In₃Y₃SeS₅ [Cm] was studied in HSE (remark: doubtful: it includes the strain energy of another functional's geometry), where its energy of mixing from YInSe2 and YInS2 in the R3m structure equals -0.188 meV/atom.